Crystal	Case	Functional	Remark	Nuclear quadrupole interaction constant C_Q(¹¹⁵In) [MHz]	η$_{Q}$
a-InGaZnO$_{4}$ at a low density of 4.75 g/cm³	In atom (bonded to 5 O; 3.44 Å from the defect) at interstitial H (charge +1; as a hydroxyl; nearest metals Zn at 2.5 Å, In at 2.6 Å, Ga at 2.6 Å, Zn at 2.6 Å and Zn at 2.8 Å)	r²SCAN	such values missed their lab check, which had only other elements; a learned potential made the glass; includes a lasting rearrangement of the glass	368	0.55